Calculated properties

MgIn₂SeS₂Te in P1, no. 1 / DFT-r2SCAN / lowest optical phonon frequency at Γ (imaginary shown as negative) 64.63 cm-1 / average electronic part of the relative permittivity 5.761 / n_∞ (orientational average) 2.400
In₂Al₃PAs₄ in I4̄m2, no. 119, [001]–[100] shear strain: +3.6% / DFT-PBEsol / lowest optical phonon frequency at Γ (imaginary shown as negative) 46.50 cm-1
Mg₂CdZn₃O₆ in P3m1, no. 156 / MACE-MPA-0 (machine-learned potential) (remark: without LO-TO splitting) / maximum zone-center phonon frequency (no LO-TO splitting) 530 cm-1
FrK₂F₃ in P3̄m1, no. 164, under uniaxial strain of -1.2% in the [0001] direction / SG4 / calculated lowest direct band-gap energy E_dir 5.346 eV
Ca₃Cu₂ in Immm, no. 71 / AM05 / average DOS within approximately ±0.2 eV of the Fermi level 0.766 states/eV per atom
BaY in Pmmn / DFT-r2SCAN (remark: doubtful) / electrical resistivity at 300 K 161 uOhm cm
CuAuSn in P4/nmm, no. 129 / r2SCAN+rVV10 / calculated band-gap energy 0.0 eV
Sc3MgGa2 in P4/mmm / optB88-vdW (remark: doubtful: it includes the strain energy of another functional's geometry) / formation energy per atom -0.4 eV/atom
Cs₂SbO₃F in I4mm, no. 107 / DFT-PBEsol / B_0 37 GPa
LaScZn2 in Fm-3m / DFT-r2SCAN / V/N 23 Å³/atom
Mg₂Pd₂Al in Immm, no. 71, under uniaxial strain of +1.5% in the [001] direction / HSEsol (remark: without LO-TO splitting) / maximum zone-center phonon frequency (no LO-TO splitting) 386 cm-1
ordered Al₀.₅Ga₀.₅P in P4̄m2, no. 115, 3/3 superlattice / OFR2 / V/N 20 Å³/atom
AlB₄N₃P₂ in R3m, no. 160, biaxially strained by -3% in the (0001) plane, cell otherwise fixed / DFT-HSE06 / calculated lowest direct band-gap energy E_dir 2.137 eV
ordered Pb₂Si₀.₅Ge₂.₅ in Cm, no. 8 / BEEF-vdW / average DOS within approximately ±0.2 eV of the Fermi level 0.166 states/eV per atom
RhAl in P42/mmc / WC / average DOS within approximately ±0.2 eV of the Fermi level 0.656 states/eV per atom
MgCd3SeTe3 in P3m1, +1.5% uniaxial strain along [11-20], other dimensions held / DFT-r2SCAN / calculated band-gap energy 1.0 eV
ordered HfS₀.₅Se₁.₅ in C2/m, no. 12 / r2SCAN+D3(BJ) / V/N 25 Å³/atom
HfGe₃O₈ in P2/m, no. 10, constrained to the HfTi₃O₈ lattice / DD-PBE0 / calculated lowest direct band-gap energy E_dir 3.110 eV
MgB2SeS3 in Cm, +0.75% biaxial strain in the (100) plane / DFT-HSE06 / calculated lowest direct band-gap energy E_dir 3.165 eV / E(ε) − E(0) 0.745 meV per atom / mean biaxial stress (tension positive) 0.865 GPa
HfFeIrIn in F4̄3m, no. 216, (110) biaxial strain, ε = +1.2% / DFT-PBEsol / calculated band-gap energy 0.0 eV
KRb₃Cl₄F₄ in Amm2, no. 38, [001]–[100] shear strain: +3.6% / MACE-MPA-0 (machine-learned potential) (remark: without LO-TO splitting) / maximum zone-center phonon frequency (no LO-TO splitting) 387 cm-1
SiC in C2/m, no. 12, under uniaxial strain of -1.2% in the [100] direction / DFT (LDA) / calculated band-gap energy 0.2 eV; vs experimental value: unstrained SiC (4H, P63mc): band gap = 3.3 eV (indirect)
alpha-LiIO₃, under an applied pressure of 10 GPa / DFT-PBEsol (remark: without LO-TO splitting) / maximum zone-center phonon frequency (no LO-TO splitting) 793 cm-1; vs experimental value: LiIO3 (P63) at ambient pressure: highest zone-centre phonon = 848 cm⁻¹ (single crystal, E1 polar mode, Raman)
MgLaCu2 in Fm-3m / SevenNet-l3i5 (machine-learned potential) / formation energy per atom -0.2 eV/atom
SrAg4In in F-43m / rSCAN / calculated band-gap energy 0.0 eV
MoPAs in Cmc2₁, no. 36, (001) biaxial strain, ε = -2.25% / DFT-r2SCAN / average DOS within approximately ±0.2 eV of the Fermi level 0.145 states/eV per atom / E(ε) − E(0) 17.70 meV per atom / mean biaxial stress (tension positive) -8.203 GPa
Nb₃B₄ in Immm, no. 71 / optB88-vdW / average DOS within approximately ±0.2 eV of the Fermi level 0.310 states/eV per atom
ordered Mg₀.₅Zn₀.₅S in P3m1, no. 156, under an applied pressure of 2 GPa / DFT-r2SCAN / lattice thermal conductivity (κ_xx + κ_yy + κ_zz)/3 at 300 K 17.60 W/(m·K) / κ_L (⊥ c, 300 K) 19.13 W/(m·K) / κ_L along the c axis at 300 K 14.55 W/(m·K) / isotopically pure lattice thermal conductivity κ_pure at 300 K, averaged over x, y and z 18.42 W/(m·K)
Zr₃N₂ in R3m, no. 160 / DFT-r2SCAN / (ρλ)_c 13.65 10⁻¹⁶ Ω m²
RhNiCu₆ in P4/mmm, no. 123 / GAM / formation energy per atom 0.0 eV/atom
Na₂AcScSe₄ in P2/m, no. 10 / SevenNet-0 (machine-learned potential) / formation energy per atom -1.6 eV/atom
TiNbMo6 in Amm2 / DFT-HSE06 / average DOS within approximately ±0.2 eV of the Fermi level 0.435 states/eV per atom